Computed values

We ran RPBE on the W_Cu–V_Cu pair in copper (Cu) (in the lowest form on its migration path) (remark: a rival form or path lies close; the same calculation in PBEsol missed its lab check) and found that its lowest eigenvalue of the elastic dipole tensor (positive for lattice expansion) is 0.6 eV, its middle principal value of the elastic dipole tensor Pij (positive = expands the crystal) is 0.6 eV and its largest principal value of the elastic dipole tensor (positive for lattice expansion) is 1.0 eV.
When the elementary step CH3Br* + * → CH3* + Br* on Mo(111) is calculated with optB88-vdW//rev-vdW-DF2 (remark: not checked against measurements), the reaction energy with each species adsorbed separately is -2.40 eV.
We ran ωB97M-V//r2SCAN+rVV10 on the etch step *Zr + *OH + HF(g) → *Zr-F + H2O(g) (HF turning OH into H2O) on hydroxylated m-ZrO2(-111) (4.5 bridging OH nm⁻²) (1.33 nm² cell) (remark: not checked against measurements; no saddle was found; the barrier from the intact adsorbed state is unknown) and found that its overall energy barrier, desorption included (largest energy rise from any state to any later state) is 1.26 eV.
We ran DFT (r2SCAN) on interstitial H in amorphous In-Zn-O with an In/Zn atomic ratio of 2/1 (charge 0, with H bonded to Zn at 1.75 Å, In at 2.12 Å, and 2.40 Å from the nearest O) (remark: a learned potential made the glass) and found that its H Bader charge is -0.19 e.
When the gas-phase dissociative electron attachment e⁻ + GeMe3(OCH2CF3) → GeMe3⁻ + OCH2CF3 is calculated with PBE0-D3(BJ)//ωB97X-D3(BJ) (remark: not checked against measurements), the thermodynamic threshold energy at 0 K is 2.87 eV.
We ran DFT (r2SCAN) on an In atom (bonded to 6 O; 2.25 Å from the defect) at an O vacancy holding two H (charge 0; as two H on metals; the missing O was bonded to 4 In; nearest metals In at 2.3 Å, In at 2.6 Å, In at 2.6 Å, In at 2.8 Å and Zn at 3.0 Å) in non-crystalline In-Zn oxide of metal composition In:Zn = 1:2 (remark: not checked against measurements; a learned potential made the glass; with the core hole its sign may differ) and found that its ΔEB(In 1s, initial state) with respect to the pristine-film In average is -0.22 eV and its initial-state ΔBE(In 1s) vs. the same atom without the defect is -0.48 eV.
When the reaction Hf(NMe2)4 → C8H23HfN4* + H* (by C-H scission; Hf(NMe2)4 = tetrakis(dimethylamido)hafnium) at a full inhibitor layer of 1-hexyne (bound by BuCCH → C6H9* + ½ H2; 6.3 per nm²) on bare Ru(0001) (1.57 nm² cell, gas at 10 Pa) is calculated with transition-state theory on r2SCAN+rVV10 (remark: not checked against measurements; a surface atom is drawn up, over an unknown barrier; from a constrained structure, not a true saddle; with estimated vibrations), the Arrhenius activation energy of the reaction from the adsorbed state at 250 °C is 6.30 eV, the log₁₀ of the Arrhenius prefactor for the surface reaction starting from the adsorbed state, in s⁻¹, at 250 °C is 8.6, the log10 k_fwd (k_fwd in s⁻¹, adsorbed reactant) at 250 °C is -52.1 and the log10 of the reactive uptake coefficient at 250 °C is -66.1.
We ran r2SCAN+rVV10 on an O atom (bonded to H and C; donating an H bond to O) of intact adsorbed tBuCOOH on amorphous HfO2 surface with OH at an areal density of 6.7 nm⁻² (coverage 0.84 per nm²) (remark: one small patch, and a learned potential made the glass; at best metastable, as a reacted form is lower) and found that its interatomic distance between bonded O and H atoms is 1.04 Å, its interatomic distance between bonded O and C atoms is 1.30 Å, its H-to-acceptor separation in the H bond donated to oxygen is 1.51 Å and its Δz above the uppermost heavy atom of the adsorbate-free surface is -0.9 Å.
We ran DFT (r2SCAN) on an O atom (bonded to 1 Ga and 3 Zn; 3.23 Å from the defect) at interstitial H (charge -1; as a hydroxyl; nearest metals Ga at 2.5 Å, Ga at 2.6 Å, Zn at 2.6 Å, Ga at 2.8 Å and Zn at 2.9 Å) in amorphous phase of InGaZnO4 (270 K/ps quench) (remark: not checked against measurements; a learned potential made the glass; it may ionize in a larger cell; metals trap two of the electrons, and in HSE06 such forms are almost never as stable as charge +1; without the cell's charged background, about 0.2 eV higher per unit of positive charge; with the core hole its sign may differ) and found that its ΔEB(O 1s, initial state) with respect to the pristine-film O average is 0.12 eV and its initial-state ΔBE(O 1s) vs. the same atom without the defect is -0.08 eV.
We ran HSE06 on r2SCAN+rVV10 geometries on Sc in place of Al paired with a vacancy of N at the 180° domain wall on (10-10) in wurtzite AlN (the zigzag inversion boundary IDB*, charge +1, defect at (0.333, 0.667, 0) and (0.333, 0.667, -0.5) of the non-polar parent's cell, one defect per 93 Å² of wall) (remark: not checked against measurements; uncorrected for its images' field, which can attract the wall) and found that its defect–domain-wall binding energy (positive = attractive) is 0.260 eV and its absolute domain-to-domain energy difference of the defect is 0.204 eV.
We ran hybrid DFT (HSE06) on P42/nmc-phase ZrO2 with 12.5% Ge on the cation sublattice, dopants filling neighbouring cation planes one by one, the planes normal to the c axis of the polar phase (stress-free, Zr28Ge4O64 cell) (remark: not checked against measurements; the tetragonal cell is distorted, and is tetragonal only on average) and found that its mean high-frequency relative permittivity is 4.61.
We ran B3LYP-D4/C-PCM on the aqueous oxidation of the Ge-Ge bond of GeH(GeH3)2-GeH3 (a cluster model of germanium) by peracetic acid (3 further explicit waters, etchant at 1 mol/L, one-step oxidation) (remark: this method missed its lab check; B3LYP-D4 and ωB97M-V disagree, so the saddle may be misplaced; ωB97M-V's barriers for Ge and SiGe are far above those from measured etch rates) and found that its ΔG at 25 °C from the lower to the upper of the two points defining the ωB97M-V barrier is 114.9 kJ/mol.